Computed values

* InAu2Pd5 (I4/mmm, #139): r2SCAN number of electrons in occupied 5p states per In atom 1.9, indium 5p band centre (filled states only, Fermi level at zero) -3.59 eV
* ordered Sr0.5Ca0.5AlSiN3 (P1, #1): r2SCAN number of electrons in occupied 3p states per Al atom 0.9, occupied Al 3p band center relative to the valence band maximum -3.66 eV, number of electrons in occupied 3p states per Si atom 1.1, occupied Si 3p band center relative to the valence band maximum -4.52 eV, number of electrons in occupied 2p states per N atom 4.6, occupied N 2p band center relative to the valence band maximum -2.79 eV
* Al4Ag2La3 (C2/m, #12): r2SCAN number of electrons in occupied 3p states per Al atom 2.2, aluminum 3p band centre (filled states only, Fermi level at zero) -2.10 eV
* MnHfAs (Pnma, #62): r2SCAN number of electrons in occupied 4p states per As atom 3.8, arsenic 4p band centre (filled states only, Fermi level at zero) -5.00 eV
* CsSc(SO4)2 (P-3m1): r2SCAN number of electrons in occupied 2p states per O atom 4.9, occupied O 2p band center relative to the valence band maximum -2.73 eV
* C10H8N2O4Zn (P-1, #2): r2SCAN+rVV10 number of electrons in occupied 2p states per C atom 2.7, occupied C 2p band center relative to the valence band maximum -5.40 eV, number of electrons in occupied 2p states per O atom 4.7, occupied O 2p band center relative to the valence band maximum -3.89 eV
* Ta4PtC2 (Cmcm): r2SCAN number of electrons in occupied 5d states per Ta atom 3.8, tantalum 5d band centre (filled states only, Fermi level at zero) -3.56 eV, number of electrons in occupied 5d states per Pt atom 8.8, platinum 5d band centre (filled states only, Fermi level at zero) -4.53 eV, number of electrons in occupied 2p states per C atom 3.3, carbon 2p band centre (filled states only, Fermi level at zero) -4.83 eV
* CaN4H16B2 (C2/m, #12): r2SCAN+rVV10 number of electrons in occupied 2p states per B atom 2.8, occupied B 2p band center relative to the valence band maximum -0.82 eV, number of electrons in occupied 2p states per N atom 3.9, occupied N 2p band center relative to the valence band maximum -3.89 eV, number of electrons in occupied 1s states per H atom 0.7, occupied H 1s band center relative to the valence band maximum -3.06 eV
* ordered BaMgSn0.5Si0.5 (P4mm, #99): r2SCAN number of electrons in occupied 3p states per Si atom 4.4, silicon 3p band centre (filled states only, Fermi level at zero) -1.77 eV
* VZrRbF7 (Cmcm, #63): r2SCAN+U number of electrons in occupied 2p states per F atom 5.6, occupied F 2p band center relative to the valence band maximum -6.34 eV
* Zr4Al2CN (P-3m1): r2SCAN number of electrons in occupied 4d states per Zr atom 2.8, zirconium 4d band centre (filled states only, Fermi level at zero) -2.48 eV, number of electrons in occupied 3p states per Al atom 2.2, aluminum 3p band centre (filled states only, Fermi level at zero) -2.15 eV, number of electrons in occupied 2p states per C atom 3.2, carbon 2p band centre (filled states only, Fermi level at zero) -3.06 eV
* PtNiFe (C2, #5): r2SCAN number of electrons in occupied 3d states per Fe atom 6.5, iron 3d band centre (filled states only, Fermi level at zero) -3.46 eV, number of electrons in occupied 3d states per Ni atom 8.8, nickel 3d band centre (filled states only, Fermi level at zero) -1.98 eV, number of electrons in occupied 5d states per Pt atom 9.1, platinum 5d band centre (filled states only, Fermi level at zero) -3.91 eV